First-principles data

We ran DFT (r2SCAN) on an O atom (bonded to 1 Ga and 2 Zn; 3.58 Å from the defect) at interstitial H (charge +1; as a hydroxyl; nearest metals Zn at 2.5 Å, Zn at 2.5 Å, In at 2.8 Å, Zn at 3.4 Å and In at 3.5 Å) in low-density a-InGaZnO4 (ρ = 5.53 g/cm³) (remark: not checked against measurements; a learned potential made the glass; without the cell's charged background, about 0.2 eV higher per unit of positive charge; with the core hole its sign may differ) and found that its initial-state O 1s binding-energy shift (relative to its element's mean in the defect-free film) is 0.33 eV and its initial-state O 1s binding-energy shift (relative to the same atom without the defect) is 0.24 eV.

We ran DFT (r2SCAN) on an O atom (bonded to 3 Ga; 3.93 Å from the defect) at interstitial H (charge +1; as a hydroxyl; nearest metals Ga at 2.3 Å, Ga at 2.4 Å, Ga at 2.4 Å, Ga at 2.8 Å and Ga at 3.0 Å) in amorphous Ga2O3 (remark: not checked against measurements; a learned potential made the glass; without the cell's charged background, about 0.2 eV higher per unit of positive charge; with the core hole its sign may differ) and found that its initial-state O 1s binding-energy shift (relative to its element's mean in the defect-free film) is 0.80 eV and its initial-state O 1s binding-energy shift (relative to the same atom without the defect) is 0.36 eV.